Computed values

Task: estimate the GGA-PBEsol result for tetragonal PbMgS2 (I-42d, tetragonal).
Answer: hole conductivity effective mass (directional harmonic mean) 0.764 mₑ

Task: estimate the mTASK result for orthorhombic Zn2OCl2 (Fddd, orthorhombic) (+1.5% strain applied along the [001] axis).
Answer: hole conductivity effective mass (directional harmonic mean) 1.119 mₑ

Q: What does TASK give for Sr4GeSeBr2 (P2/m) (remark: doubtful)?
A: The hole conductivity effective mass (directional harmonic mean) is 0.674 mₑ.

Task: estimate the r²SCAN result for monoclinic B6As5Sb (Cm, monoclinic) (+2% isotropic strain within the (001) plane).
Answer: hole conductivity effective mass (directional harmonic mean) 0.218 mₑ, energy relative to the unstrained structure 10.64 meV atom⁻¹ and average in-plane stress (σ_xx + σ_yy)/2 (tensile > 0) 5.773 GPa